Computed values

| formula | symmetry | case | method | remark | luminescence peak if a centre of charge 0 captures an electron radiatively [eV] |
|---|---|---|---|---|---|
| B-Nb$_{2}$O$_{5}$ | #15 | N on the O site, on the 8f site with 2 Nb neighbours at a mean 1.94 Å | r2SCAN with HSE06 band edges | such peaks were too low in GaN; this method missed its lab check on levels | 1.35 |